Within r2SCAN, the (0001) surface of Nb2Co3Zn2 (R-3m) (12.6 Å film) is found to have a work function of 4.67 eV. Within PET-OMat-S (machine-learned potential), Rh3Ni (I4/mmm) is found to have a V/N of 13.3 Å³ per atom. CaZnSn (Pnma) was studied in MACE-MPA-0 (machine-learned potential), where its wavenumber of the lowest-lying optical phonon at the Brillouin zone centre (negative if imaginary) equals 59.10 cm-1. A (100)-cut slab of BaRh2GeP (approximately 8 Å thick, with Ru on the outermost Rh sites) was studied in HISS, where its mean density of states in a window of roughly ±0.2 eV centred on E_F equals 0.276 states/eV per atom. The point defect As_i (q = 0) in In2Ga2P3As (Fmm2) (32-atom supercell) was studied in PBE0, where its calculated largest gap near E_F equals 0.937 eV, its calculated energy separation between the highest filled and lowest empty states equals 0.937 eV, its net magnetic moment of the simulation cell (spin only) equals 1 μB and its maximum local spin moment equals 0.188 μB. Within MS1, Ti2NiAl3 (P63/mmc) is found to have a mean density of states in a window of roughly ±0.4 eV centred on E_F of 0.586 states/eV per atom, a spin polarization near the Fermi level of -21.99 % and a maximum local spin moment of 0.858 μB. The (11-20) surface of Co5Cu2 (R-3m) (slab thickness = 4.9 Å) was studied in r2SCAN+rVV10 (remark: doubtful: it includes the strain energy of another functional's geometry), where its surface energy per unit area equals 2.66 J m⁻². Within r2SCAN, the (11-20) surface of rhombohedral BaBiO3 (R-3) (slab thickness = 9.3 Å) is found to have a surface energy per unit area of 0.63 J m⁻². TaPt2Pd (Pmmn) was studied in r2SCAN, where its lattice parameter along the a axis equals 4.571 Å, its b lattice parameter equals 5.552 Å, its cell length c equals 4.864 Å, its density ρ equals 18.23 g/cm^3, its average nearest-neighbor distance ⟨d_NN⟩ equals 2.764 Å and its shortest nearest-neighbor distance equals 2.761 Å. MgCd4Te5 (R3m) was studied in HSE03, where its calculated largest gap near E_F equals 1.569 eV and its calculated energy separation between the highest filled and lowest empty states equals 1.569 eV. TaNb7As3P5 (C2) was studied in optB88-vdW, where its calculated energy separation between the highest filled and lowest empty states equals 0.000 eV. Within PBEsol, InGa2Al2P5 (I-4m2) is found to have a VRH shear modulus G of 44.68 GPa, a VRH Young's modulus of 113.4 GPa, a C11 of 149.8 GPa and a C12 of 33.41 GPa. The point defect Rh_In in thortveitite-type In2Ge2O7 (1-in-6 replacement) was studied in PBEsol, where its calculated energy separation between the highest filled and lowest empty states equals 0.629 eV. The point defect Ge_As (q = 0) (next to 3 Ge) in Na2BeGeAs2 (P3m1) (54-atom supercell) was studied in HLE16, where its calculated largest gap near E_F equals 1.021 eV and its calculated energy separation between the highest filled and lowest empty states equals 0.000 eV. Within PBEsol, the (11-20) surface of CdBiSb (P3m1) (12.8 Å film) is found to have a surface energy per unit area of 0.47 J m⁻². Within PBEsol, the (1 1 0) surface of MoMnFeAl (F-43m) (slab thickness = 8.2 Å) is found to have a mean density of states in a window of roughly ±0.2 eV centred on E_F of 0.768 states/eV per atom, a spin polarization near the Fermi level of -44.79 % and a maximum local spin moment of 2.580 μB. The point defect V_Rh (q = 0) in Ca2Rh (I4/mcm) (Ca-rich limit, 24-atom supercell) was studied in r2SCAN, where its E_f equals 0.15 eV. The (010) surface of B3NPAs (Cm) (7.4 Å film) was studied in PET-MAD-S 1.6 (machine-learned potential), where its surface energy per unit area equals 0.05 J m⁻². Within PET-OMat-S (machine-learned potential), the (1 1 0) surface of LaPdGa4 (Cmcm) (slab thickness = 4.2 Å) is found to have a surface energy per unit area of 0.87 J m⁻². Sr2CdO3 (Immm) was studied in HSE06, where its calculated bandgap energy equals 3.25 eV. A neutral Si vacancy in TaNb2Si2 (P4/mbm) (30-atom cell) was studied in HSE06, where its mean density of states in a window of roughly ±0.4 eV centred on E_F equals 0.360 states/eV per atom. Within r2SCAN, the (0001) surface of VSn2 (P6222) (7.3 Å film) is found to have a total magnetic moment per atom of 0.95 μB per atom. HfZr2Se3Te3 (Cm) was studied in rVV10, where its formation energy per atom equals -1.05 eV/atom. Within HSEsol, L13 Pt3Cu is found to have a mean density of states in a window of roughly ±0.4 eV centred on E_F of 0.608 states/eV per atom. Within r2SCAN, the (1 0 1) surface of Li4IrO4 (I4/m) (slab thickness = 9.8 Å) (remark: not the ground state) is found to have an IP of 4.43 eV. Within LDA, NbV2C2 (R-3m) is found to have a mean density of states in a window of roughly ±0.2 eV centred on E_F of 0.521 states/eV per atom. The (0 1 0) surface of Au2Al (Cmc21) (slab thickness = 8.8 Å) was studied in GAM, where its mean density of states in a window of roughly ±0.2 eV centred on E_F equals 0.299 states/eV per atom. Within AM05, Ni3Ag6InSb (Cm) is found to have a calculated bandgap energy of 0.00 eV. Within vdW-DF-cx, the (0 1 0) surface of In3BiTe (P21/m) (slab thickness = 4.7 Å) (remark: doubtful: it includes the strain energy of another functional's geometry) is found to have a surface energy per unit area of 0.37 J m⁻². In2AlGaP2As2 (P2) was studied in r2SCAN, where its V/N equals 24.1 Å³ per atom. Within mBEEF, Zr2Ni3Ir (R-3m) is found to have a V/N of 14.2 Å³ per atom. The (10-10) surface of La3Pd2CuAl3 (P-62m) (slab thickness = 18.8 Å) was studied in BLYP (remark: doubtful: it includes the strain energy of another functional's geometry), where its surface energy per unit area equals 0.86 J m⁻².